Calculated properties

[rev-vdW-DF2] Ti(N(CH3)2)2Cl adsorbed on N/Ti-terminated TiN(100): intra-adsorbate Ti–C bond length = 2.55 Å, intra-adsorbate Ti–Cl bond length = 2.35 Å